C (space group Fd-3m), Ni migration by the interstitial mechanism, path: the lowest for long-range travel, charge 0 / hybrid DFT (HSE06) (remark: the same calculation in r2SCAN missed its lab check) / lowest principal value of the saddle's elastic dipole less the ground state's orientation average (positive if it expands the crystal): -19.5 eV / middle principal value of the saddle's elastic dipole less the ground state's orientation average (positive if it expands the crystal): -11.1 eV / highest principal value of the saddle's elastic dipole less the ground state's orientation average (positive if it expands the crystal): 16.3 eV
wurtzite AlN (space group P63mc), P on Al's site, charge 0, atom: P with 3 N at 1.78 Å, part of the defect / DFT (r2SCAN) / Bader charge of P (ground state): 1.87 e
perovskite (SrTiO3)_4 containing 1 Sr-site La and 1 Ti-site Al, lowest-energy config. found, film: (001), biaxial strain: -3%, SG P2, axes: pseudocubic with a ≤ b, single domain, const. strain, T = 0 K / r2SCAN+rVV10 with PBEsol's Born charges and ε∞ (remark: this method missed its lab check; for one orientation of the dopants; omits the quantum motion that keeps real SrTiO3 non-polar) / mean static permittivity: 75.7 / static permittivity normal to the film: 121 / static permittivity along a: 44.6 / static permittivity along b: 61.1 / static permittivity along c: 121
NbFCl3 + F⁺ dissociation channel of isolated NbF2Cl3⁺ / ωB97M-V//ωB97X-D3(BJ) (remark: not checked against measurements) / dissociation energy at 0 K: 11.41 eV
otherwise H-covered 4H-SiC(0001) with bilayer steps, reaction AlCl3(g) → AlCl2* + Cl* (dissociative adsorption) at two neighbouring atoms of a step's edge (bare C and bare C), 2.62 nm² cell / r2SCAN+rVV10 (remark: this method missed its lab check on barriers; a higher saddle may lie on the way; a spin crossing wasn't calculated; the saddle covers only a later part of the step) / activation barrier (from the start of the path): 0.24 eV / transition-state energy (relative to the separated reactants): -1.50 eV / reverse barrier: 0.10 eV
TaCl5 + HCOOH → Ta(HCOO)Cl4 + HCl (gas-phase protonolysis) / PBE0-D3(BJ)//ωB97X-D3(BJ) (remark: the same calculation in ωB97M-V missed its lab check on activation energies) / activation enthalpy at 298 K (from separated reactants, singlet path): 4.0 kJ/mol
a-SiO2 with OH coverage of 4.1 nm⁻², Hf atom (in C9H24HfN3; bonded to 3 N, and to O of the surface) of the adsorbed product of the step O-H* + Hf(NEtMe)4 → O-Hf(NEtMe)3* + HNEtMe, at a coverage of 0.69/nm² / r2SCAN ΔSCF on r2SCAN+rVV10 geometries (remark: not checked against measurements; one small patch, and a learned potential made the glass; the surface is metastable, as it has a lower form; the product may have lower forms; less sure for a transition metal in a compound) / core-level Hf 4f7/2 binding-energy shift (relative to Hf bonded to 4 N in gaseous Hf(NEtMe)4): 1.06 eV / initial-state part of the Hf 4f7/2 shift (relative to Hf bonded to 4 N in gaseous Hf(NEtMe)4): 1.42 eV / final-state (screening) part of the Hf 4f7/2 shift (relative to Hf bonded to 4 N in gaseous Hf(NEtMe)4): -0.36 eV
rutile TiO2 with 1 Ti replaced by Y and 1 by V in a supercell of 8 formula units, energetically most favorable arrangement found, stress-free monoclinic cell (Cm) / r2SCAN+rVV10 (remark: not checked against measurements; functionals give different forms of the rutile cell) / effective coordination number of Y: 6 / largest displacement of Y from its ideal site: 0.06 Å / mean bond length of V: 1.764 Å / shortest bond of V: 1.677 Å / effective coordination number of V: 3.9 / largest displacement of V from its ideal site: 0.38 Å
dissociation of adsorbed HN(CH3)2 into adsorbed N(CH3)2 and H on Rh(111) / harmonic transition-state theory on rev-vdW-DF2 (remark: this method missed its lab check on barriers) / log10 of the forward rate constant in s⁻¹ (200 °C): 3.3 / log10 of the forward rate constant in s⁻¹ (300 °C): 5.1 / log10 of the forward rate constant in s⁻¹ (400 °C): 6.4 / log10 of the backward rate constant in s⁻¹ (300 °C, per site at unit coverages): 5.0 / log10 of the reaction probability per collision from the gas (300 °C): -0.5
H_i point defect near the interface of a-Al2O3 on a-In3GaZn2O8, amorphous Al2O3 layer, 3.2 Å away from interface 1, bonded to 1 oxygen when the charge is +1 and to 3 aluminum when it is -1 / hybrid DFT (HSE06) (remark: one site in one model) / net spin moment (charge state 0): 1 μB / intrinsic atomic orbital (IAO) charge of the H atom (charge state 0): 0.08 e / largest Hirshfeld spin of one atom, on H (charge state 0): 0.54 μB
c-In2O3, substitutional N on the O site paired with substitutional Ge on the In site, charge +3, spin 1/2, on the In site with 6 O at a mean 2.19 Å, about C1 symmetry, nucleus: In with 6 O at 2.11 to 2.30 Å, 3.21 Å from the atom with the most spin / r2SCAN on HSE06 geometries (remark: the isotropic part lacks core polarization) / isotropic ¹¹⁵In hyperfine coupling a: 79.1 MHz / axial ¹¹⁵In hyperfine coupling b (A∥ = a + 2b): 7.24 MHz
EI fragmentation pathway SrBr + e⁻ → Sr⁺ + Br + 2e⁻ (gas phase) / ωB97M-V//ωB97X-D3(BJ) (remark: not checked against measurements) / thermochemical threshold energy at 0 K: 9.23 eV
polar Pca2₁ phase of ZrO2 with 6.25 cat.% Y and compensating vacancies on 1.56% of O sites, (001) film, εxx = εyy = -2%, single SQS cell (Zr30Y2O63) / r2SCAN+rVV10 / volume per cation site: 33.35 Å³ / mean polar displacement of the anions from their fluorite sites: 0.283 Å / mean in-plane stress (positive if tensile): -9.4 GPa
the aqueous cleavage of the Si-Ge bond of Si(GeH3)(OH)2-GeH3 (a cluster model of SiGe) by HF with H3O⁺, 3 further explicit waters, etchant at 1 mol/L, its parts already together, associative path / ωB97M-V/C-PCM//B3LYP-D4 (remark: this method missed its lab check; in ωB97M-V/SMD it lies below a neighboring minimum, so is no barrier from that side) / Gibbs energy of the third transition state relative to the separated reactants (2 H transfers, 25 °C): 81.7 kJ/mol
supported copper cluster of 3 atoms on uncovered CoSi2(111) (Si-Co-Si trilayer-terminated), lowest-energy flat-lying configuration / r2SCAN+rVV10 / shortest Cu-Cu distance within the cluster: 2.60 Å / shortest distance to a surface Co atom: 2.30 Å / net Bader charge on the cluster: 0.09 e / net Hirshfeld spin moment on the cluster: 0.0 μB / adhesion energy against the free cluster frozen in this shape (positive if bound): 9.85 eV
a-As2Se3, reaction As-As + H2O → As-OH + H-As of one molecule with one As-As bond, at one 2.52 Å bond picked for a low transition state, with the attacked As bonded to 2 Se and 1 As, and the leaving As to 2 Se and 1 As at angles of 86° and 96° to the bond / PBE0-D3(BJ) on r2SCAN+rVV10 geometries (remark: the same calculation in r2SCAN+rVV10 missed its lab check on reaction energies; a learned potential made the glass; other bonds change too; includes a lasting rearrangement of the glass) / reaction energy (from the free gas and the empty glass, negative if favourable): 0.62 eV
gas-phase reaction CuCl → Cu + Cl / PBE0-D3(BJ) / bond dissociation enthalpy at 298 K: 357.9 kJ/mol / reaction entropy at 298 K and 1 bar: 94 J/(mol K)
F* + Si3H8* → HF* + SiH3SiH2SiH2* on Si-terminated tetragonal WSi2(112) / RPBE//rev-vdW-DF2 (remark: not checked against measurements) / reaction energy (each species adsorbed separately): 0.79 eV
clean Ru(0001), C atom (bonded to 2 H, C and Ru; one of 2 alike) of intact adsorbed tricarbonyl(2,3-dimethylbutadiene)ruthenium, at a coverage of 0.99/nm² / r2SCAN on r2SCAN+rVV10 geometries (remark: at best metastable, as a reacted form is lower) / Bader charge of C (ground state): -0.18 e
Ge(100) slab with H surface coverage of 6.3 atoms per square nanometre, built from the bare p(2×2) surface with buckled dimers, periodic surface cell, 1.28 nm² in area / HSE06//r2SCAN+rVV10 (remark: r2SCAN+rVV10 missed its lab check on level shifts) / shift of the vacuum level from the unmodified surface (against the potential deep in the slab): -0.15 eV
monoclinic ZnGaInO4 (space group P2/m), interstitial H atom paired with a Zn-on-Ga antisite defect, host with row-type Ga–Zn order, defect in charge state q = 0 / DFT (r2SCAN) / Bader charge of In (one atom 3.1 Å from the defect's centre): 1.91 e / Bader charge of O (mean over 2 atoms 3.2 Å from the defect's centre): -1.28 e / Bader charge of O (mean over 2 atoms 3.7 Å from the defect's centre): -1.30 e / Bader charge of Zn (mean over 2 atoms 3.8 Å from the defect's centre): 1.34 e / Bader charge of Zn (mean over 2 atoms 4.0 Å from the defect's centre): 1.32 e / Bader charge of O (one atom 4.9 Å from the defect's centre): -1.31 e
H-terminated Si0.5Ge0.5(100)-(2×1) (one H per dimer atom), band of the umbrella of CH3 bonded to Si (3 modes per cell) at the reacting site after the step Si-H* + SiMe3(NMe2) → Si-SiMe3* + HNMe2, computational cell 1.2 nm² in area / rev-vdW-DF2 (remark: one random arrangement of the alloy; the product may have lower forms) / harmonic wavenumber (intensity-weighted mean): 1228 cm-1
an isolated pair of neutral N and W atoms, lowest electronic state found, classical scattering by the repulsive part of the potential, by centre-of-mass energy / scalar-relativistic ωB97M-V (remark: not checked against measurements) / momentum-transfer cross section (at 100 eV): 2.63 Å² / momentum-transfer cross section (at 300 eV): 1.66 Å² / momentum-transfer cross section (at 1000 eV): 0.856 Å² / momentum-transfer cross section (at 3000 eV): 0.409 Å²
gas-phase DEA reaction GeHF2Cl + e⁻ → GeHF2⁻ + Cl / B2GP-PLYP-D3(BJ)//ωB97X-D3(BJ) (remark: not checked against measurements) / thermochemical threshold energy at 0 K: 1.51 eV